Simulation summary

CaAt2 (space group P-3m1); GGA-PBEsol; conduction-band effective mass 0.20 m_0
GaBN2 (space group P3m1), under biaxial strain of +1% in the (0001) plane; WC; conduction-band effective mass 0.36 m_0
C8H8BrNO2 (space group P2_1), [100]–[010] shear strain: +6.75%; r²SCAN (remark: doubtful); conduction-band effective mass 4.67 m_0
CuInBr4 (space group C2/m); r2SCAN+D3(BJ); conduction-band effective mass 0.43 m_0
pyrite-type SiN2, uniaxial strain ε = -1.2% along [001]; DFT-LDA (remark: doubtful); conduction-band effective mass 0.52 m_0
C6H11NO2 (space group P-1), uniaxial strain ε = +1% along [010]; rVV10 (remark: doubtful: a label or description may not fit the structure that was computed); conduction-band effective mass 2.65 m_0
H8TiAs2F6 (space group P-3m1); DFT-LDA (remark: doubtful); conduction-band effective mass 4.70 m_0
BiSbSe2Te (space group P3m1); rev-vdW-DF2; conduction-band effective mass 0.20 m_0